## MS2-lithium monoboride
r²SCAN results
E_f: -0.2 eV atom⁻¹